DFT results

[HSE06 on r²SCAN geometries] amorphous oxide of In and Ga in the atomic ratio 3:1, In atom (bonded to 5 O; 2.85 Å from the defect) at interstitial H (charge -1; as a hydroxyl; nearest metals In at 2.6 Å, In at 2.6 Å, In at 2.9 Å, In at 3.2 Å and In at 3.5 Å) (remark: such values missed their lab check, which had only other elements; a learned potential made the glass; metals trap two of the electrons, and in HSE06 such forms are almost never as stable as charge +1; the sign means little, as η is near 1): ¹¹⁵In NMR quadrupolar coupling parameter C_Q = 261 MHz
[HSE06 on r²SCAN geometries] glassy In₂O₃, In atom (bonded to 6 O; 3.80 Å from the defect) at an O vacancy (charge 0; the missing O was bonded to 4 In; nearest metals In at 1.7 Å, In at 2.2 Å, In at 2.3 Å, In at 2.6 Å and In at 3.8 Å) (remark: such values missed their lab check, which had only other elements; a learned potential made the glass; it may ionize in a larger cell; includes a lasting rearrangement of the glass): ¹¹⁵In NMR quadrupolar coupling parameter C_Q = 165 MHz
[r2SCAN] amorphous oxide of In and Ga in the atomic ratio 1:2, In atom (bonded to 6 O at 2.02 to 2.51 Å), undefected host, quenched structure no. 5 (remark: such values missed their lab check, which had only other elements; a learned potential made the glass): ¹¹⁵In NMR quadrupolar coupling parameter C_Q = -281 MHz, EFG tensor asymmetry = 0.83
[HSE06 on r²SCAN geometries] amorphous oxide of In and Zn in the atomic ratio 1:1, In atom (bonded to 5 O; 2.70 Å from the defect) at an O vacancy (charge +2; the missing O was bonded to 2 In and 2 Zn; nearest metals In at 2.2 Å, Zn at 2.3 Å, Zn at 2.5 Å, In at 2.7 Å and Zn at 2.9 Å) (remark: such values missed their lab check, which had only other elements; a learned potential made the glass; includes a lasting rearrangement of the glass): ¹¹⁵In NMR quadrupolar coupling parameter C_Q = -166 MHz
[r2SCAN] amorphous multicomponent oxide with In, Ga and Zn cations in a mole ratio of 10:1:1, In atom (bonded to 5 O at 2.10 to 2.32 Å), undefected host, quenched structure no. 5 (remark: such values missed their lab check, which had only other elements; a learned potential made the glass): ¹¹⁵In NMR quadrupolar coupling parameter C_Q = 71 MHz, EFG tensor asymmetry = 0.31
[HSE06 on r²SCAN geometries] amorphous multicomponent oxide with In, Ga and Zn cations in a mole ratio of 3:2:1, In atom (bonded to 5 O; 3.03 Å from the defect) at interstitial H (charge -1; as a hydroxyl; nearest metals In at 2.5 Å, In at 2.6 Å, Ga at 2.6 Å, In at 2.6 Å and In at 2.8 Å) (remark: such values missed their lab check, which had only other elements; a learned potential made the glass; it may ionize in a larger cell; metals trap two of the electrons, and in HSE06 such forms are almost never as stable as charge +1): ¹¹⁵In NMR quadrupolar coupling parameter C_Q = -103 MHz
[HSE06 on r²SCAN geometries] amorphous multicomponent oxide with In, Ga and Zn cations in a mole ratio of 4:1:1, In atom (with a share of the trapped electrons; neighbours O at 2.06, 2.10, 2.15 and 2.35 Å; nearest metal In at 2.97 Å; 1.94 Å from the defect) at an O vacancy (charge 0; the missing O was bonded to 4 In; nearest metals In at 1.6 Å, In at 1.9 Å, In at 2.0 Å, In at 2.7 Å and In at 3.6 Å) (remark: such values missed their lab check, which had only other elements; a learned potential made the glass): ¹¹⁵In NMR quadrupolar coupling parameter C_Q = 138 MHz, EFG tensor asymmetry = 0.44
[LAK on r²SCAN geometries] amorphous multicomponent oxide with In, Ga and Zn cations in a mole ratio of 3:1:1, In atom (bonded to 5 O; 3.84 Å from the defect) at an O vacancy holding one H (charge +1; as H on metal; the missing O was bonded to 2 In and 1 Ga; nearest metals Ga at 1.8 Å, In at 2.1 Å, In at 2.6 Å, In at 3.2 Å and In at 3.7 Å) (remark: such values missed their lab check, which had only other elements; a learned potential made the glass): ¹¹⁵In NMR quadrupolar coupling parameter C_Q = 252 MHz